First-principles data

ωB97M-V//r2SCAN+rVV10 gives the reaction BuSH → SBu* + H* (by S-H scission; BuSH = butanethiol) on aminated m-HfO2(001) with 3.8 bridging NH2/nm² and 3.8 bridging OH/nm² (A = 1.06 nm² per cell) (remark: r2SCAN+rVV10 missed its lab check on barriers; the slab has a lower form) an activation barrier (from the adsorbed state) of 0.41 eV and a transition-state energy (relative to the separated reactants) of -0.50 eV.
RPBE//r2SCAN+rVV10 predicts that the reaction Sb(CH3)3(g) → Sb(CH3)2* + CH3* (dissociative adsorption) at two bonded surface atoms (bare Si and bare Si) on otherwise H-passivated Si(110) surface (A = 1.25 nm² per surface cell) (remark: r2SCAN+rVV10 missed its lab check on barriers; its electronic state is in doubt) has an activation barrier (from the adsorbed state) of 1.63 eV, a transition-state energy (relative to the separated reactants) of 1.31 eV and a reverse barrier of 2.77 eV.
HSE06-D3(BJ)//r2SCAN+rVV10 with a CCSD(T) cluster correction predicts that the etch step (*O)Si(CH3)3 + HCl(g) → *OH + SiCl(CH3)3(g) (HCl breaking the last Si-O back bond) on OH-terminated SiO2(101) (α-cristobalite, single silanols, 4.9 OH nm⁻²) (simulation cell of 1.63 nm²) (remark: r2SCAN+rVV10 missed its lab check on barriers) has an activation barrier (from the adsorbed state) of 1.27 eV, a transition-state energy (relative to the separated reactants) of 1.10 eV, a reverse barrier (from the adsorbed products) of 1.23 eV and an overall barrier (largest rise from any state to a later one, desorption included) of 1.27 eV.
ωB97M-V//r2SCAN+rVV10 predicts that the etch step HCl(g) → Cl (on 1 Ti) + H (on 1 O) (HCl splitting its H-Cl bond, starting over Ti and O) on hydroxylated anatase TiO2(001), with 4.7 terminal OH per nm² (1.28 nm² cell) (remark: not checked against measurements) has an activation barrier (from the adsorbed state) of 0.35 eV, a transition-state energy (relative to the separated reactants) of 0.08 eV, a reverse barrier of 0.51 eV and an overall barrier (largest rise from any state to a later one) of 0.35 eV.
ωB97M-V//r2SCAN+rVV10 with a CCSD(T) cluster correction predicts that the reaction NH2* + H2S → SH* + NH3 (surface group's replacement) on NH2/NH-terminated β-Si3N4(10-10) (4.5 NH2 nm⁻², 4.5 NH nm⁻²) (A = 1.32 nm² per surface cell) (remark: not checked against measurements) has an activation barrier (from an intermediate) of 0.94 eV, a transition-state energy (relative to the separated reactants) of 0.61 eV, a reverse barrier (from the adsorbed products) of 0.70 eV and an overall barrier (largest rise from any state to a later one, desorption included) of 0.99 eV.
r2SCAN+rVV10 gives the reaction F* + H* → HF(g) (recombinative desorption) at neighbouring atoms of two dimers in one row (Ge-F and Ge-H) on otherwise adsorbate-free Si(001)-(2×1) (A = 2.36 nm² per surface cell) (remark: this method missed its lab check on barriers; a state with two lone dangling bonds may have a lower, spin-polarized form) an activation barrier of 1.61 eV and a reverse barrier (from the adsorbed products) of 0.40 eV.
rev-vdW-DF2//r2SCAN+rVV10 gives the reaction SiMe3(NMe2) → C5H14NSi* + H* (by C-H scission; SiMe3(NMe2) = (dimethylamino)trimethylsilane) on bare Cu(100) (1.01 nm² cell) (remark: r2SCAN+rVV10 missed its lab check on barriers) an activation barrier (from the adsorbed state) of 1.23 eV and a transition-state energy (relative to the separated reactants) of 0.46 eV.
HSE06-D3(BJ)//r2SCAN+rVV10 gives the reaction O-H* + HfCp(OMe)3 → O-Hf(OMe)3* + CpH (HfCp(OMe)3 = (cyclopentadienyl)trimethoxohafnium) on (0001) surface of wurtzite CoO bearing 5.7 bridging OH groups per square nanometre, representing cobalt native oxide (A = 1.40 nm² per cell) (remark: r2SCAN+rVV10 missed its lab check on barriers; includes a rearrangement of the surface; other bonds change too) an activation barrier (from the adsorbed state) of 0.64 eV.
r2SCAN+rVV10 predicts that the reaction O-H* + Hf(NEtMe)4 → O-Hf(NEtMe)3* + HNEtMe (first ligand exchange) on hydroxylated α-Al2O3(0001), with 5.1 terminal OH and 5.1 bridging OH per nm² (1.37 nm² cell) (remark: this method missed its lab check on barriers; no saddle was found; the barrier from the intact adsorbed state is unknown) has an activation barrier (from the start of the path) of 0.00 eV and an overall barrier (largest rise from any state to a later one, desorption included) of 0.51 eV.
optB88-vdW//r2SCAN+rVV10 predicts that the reaction NH2* + aniline → NHPh* + NH3 on amorphous Si2N2O with surface coverages of 1.7 nm⁻² for NH2, 3.4 nm⁻² for OH and 3.4 nm⁻² for NH (A = 1.18 nm² per cell) (remark: r2SCAN+rVV10 missed its lab check on barriers; a lower path may exist; its edge-sharing tetrahedra may be unusually reactive; one patch of a glass that a learned potential made; the slab has a lower form) has an activation barrier (from the adsorbed state) of 1.64 eV and a transition-state energy (relative to the separated reactants) of 0.72 eV.
rev-vdW-DF2//r2SCAN+rVV10 predicts that the reaction Mo(CO)5* + H2 → MoH(CO)5* + H* (with that H on an atom that held the fragment) on TiN(111), with a full layer of O in the places of the next N, and H on one O in three, carrying the product of Mo(CO)6 → Mo(CO)5* + CO (A = 0.93 nm² per cell) (remark: not checked against measurements; the precursor's own reaction is doubtful; the saddle may be that of another motion) has an activation barrier (from the adsorbed state) of 0.81 eV and a transition-state energy (relative to the separated reactants) of 0.70 eV.
r2SCAN+rVV10 predicts that the reaction Si2H5* → SiH* + SiH4(g) (elimination from an adsorbed fragment; the group's SiH3 leaves with one of its own H atoms) at two bonded surface atoms (Ge-Si2H5 and Ge-H) on otherwise H-passivated Ge(110) surface (A = 1.36 nm² per surface cell) (remark: not checked against measurements) has an activation barrier of 1.78 eV, a reverse barrier (from the adsorbed products) of 0.01 eV and an overall barrier (largest rise from any state to a later one, desorption included) of 1.99 eV.
RPBE//r2SCAN+rVV10 predicts that the reaction GaCH3(g) + H* → GaH(CH3)* (insertion in a surface bond) at a surface Ga atom on H-passivated GaN(0001) (3/4 ML H, 1.05 nm² supercell) (remark: not checked against measurements) has an activation barrier (from the adsorbed state) of 1.36 eV and a transition-state energy (relative to the separated reactants) of -0.20 eV.
rev-vdW-DF2//r2SCAN+rVV10 predicts that the reaction HfCp2Me2 → C12H15Hf* + H* (by C-H scission; HfCp2Me2 = bis(cyclopentadienyl)dimethylhafnium) on clean W(110) surface (A = 1.13 nm² per cell) (remark: r2SCAN+rVV10 missed its lab check on barriers; a higher saddle may lie on the way; a lower path may exist; the adsorbed molecule has a nearly broken bond) has an activation barrier (from the adsorbed state) of 2.57 eV.
rev-vdW-DF2//r2SCAN+rVV10 predicts that the reaction O-H* + RuO4 → O-RuO3(OH)* on SiC (4H polytype, (0001) surface, one OH bound to each top Si) (A = 0.98 nm² per cell) (remark: r2SCAN+rVV10 missed its lab check on barriers; a higher saddle may lie on the way; an electron probably moves on adsorption; on the hexagonally stacked one of this polytype's two terraces; the path was followed in a higher electronic state) has an activation barrier (from the adsorbed state) of 1.42 eV.
rev-vdW-DF2//r2SCAN+rVV10 predicts that the etch step SF4(g) → F (on 2 Sr) + F (on 3 Sr and 1 Ti) + SF2 (on 2 O and 2 Sr) (SF4 breaking its S-F bond) on clean SrO-terminated (001) surface of tetragonal SrTiO3 (surface area of 1.21 nm² per cell) (remark: not checked against measurements; the path starts from an adduct; the saddle covers only a later part of the step) has an activation barrier (from the start of the path) of 0.02 eV and a transition-state energy (relative to the separated reactants) of -2.71 eV.
rev-vdW-DF2 on r2SCAN+rVV10 geometries gives the reaction Zr-O + H2 → Zr-H + H-O of one molecule with one Zr-O bond in ZrO2 in non-crystalline form (single typical site: bond length 2.02 Å, Zr under attack with 7 O neighbors, departing O with 3 Zr neighbors and angles to the bond of 107° and 145°) (remark: barely checked against measurements; a learned potential made the glass; other bonds change too; probably about 0.2 eV too low, to judge by coupled cluster on molecules; the search is unsure in glasses with a metal; includes the molecule's move from another atom, where it may react more easily; the attacked bond doesn't fully break) an activation barrier (from the molecule's lowest state beside the bond) of 1.43 eV.
rev-vdW-DF2//r2SCAN+rVV10 predicts that the reaction H* + H* → H2(g) (recombinative desorption) at the two atoms of one dimer (Si-H and Si-H) on otherwise clean Si(001) 2×1 surface with one Sb atom in the nearest equivalent outermost-layer site not bonded to the site (A = 2.36 nm² per surface cell) (remark: r2SCAN+rVV10 missed its lab check on barriers) has an activation barrier of 2.42 eV and a reverse barrier (from the adsorbed products) of 0.61 eV.
rev-vdW-DF2//r2SCAN+rVV10 gives the reaction PH2C(CH3)3(g) → PHC(CH3)3* + H* (dissociative adsorption; PHC(CH3)3 goes to the Ga atom and H to the As atom) at a threefold atom at the trench's edge and the dimer atom that it bears (bare Ga and bare As) on clean GaAs(001)-β2(2×4) (2.55 nm² cell) (remark: r2SCAN+rVV10 missed its lab check on barriers) an activation barrier (from the adsorbed state) of 1.26 eV, a transition-state energy (relative to the separated reactants) of 0.12 eV and a reverse barrier of 0.61 eV.
rev-vdW-DF2 on r2SCAN+rVV10 geometries gives the reaction Si-Si + H2O → Si-OH + H-Si of one molecule with one Si-Si bond in amorphous Si44O66 cell representing SiOₓ at x = 1.5 (at the bond giving the lowest saddle point located) (remark: barely checked against measurements; the glass is a bond-switching model; probably about 0.2 eV too low, to judge by coupled cluster on molecules) an activation barrier (from the molecule's lowest state beside the bond) of 1.26 eV.
HSE06-D3(BJ)//r2SCAN+rVV10 gives the ligand transfer F* + Al(CH3)3 → CH3* + AlF(CH3)2, which hands CH3 to a top La atom (originally bonded to 9 F) on LaF3 (0001) surface (surface area of 1.33 nm² per cell) (remark: r2SCAN+rVV10 missed its lab check on barriers; a higher saddle may lie on the way; a lower path may exist) an activation barrier (from the adsorbed state) of 1.64 eV, a transition-state energy (relative to the separated reactants) of 0.04 eV and a reverse barrier (from the adsorbed products) of 0.44 eV.
HSE06-D3(BJ)//r2SCAN+rVV10 gives the reaction HfCl4 → HfCl3* + Cl* on amorphous MoO3 with 4.1 OH per nm² (a model of molybdenum's native oxide) (1.46 nm² cell) (remark: r2SCAN+rVV10 missed its lab check on barriers; from a constrained structure, not a true saddle; one patch of a glass that a learned potential made) an activation barrier (from the adsorbed state) of 0.58 eV and a transition-state energy (relative to the separated reactants) of -0.52 eV.
rev-vdW-DF2//r2SCAN+rVV10 predicts that the reaction Hf(NMe2)4 → Hf(NMe2)3* + NMe2* (Hf(NMe2)4 = tetrakis(dimethylamido)hafnium) on clean Pt(111) surface (A = 1.07 nm² per cell) (remark: r2SCAN+rVV10 missed its lab check on barriers; a higher saddle may lie on the way; crowded by its periodic images; its electronic state is in doubt) has an activation barrier (from the adsorbed state) of 0.92 eV and a transition-state energy (relative to the separated reactants) of -2.56 eV.